Compound & Symmetry & Functional & DOS near EF (about ±0.4 eV) [states/eV per atom] \\
\hline
ordered TiMoS₂.₅Te₁.₅ & No. 156 & HSE03 & 0.258 \\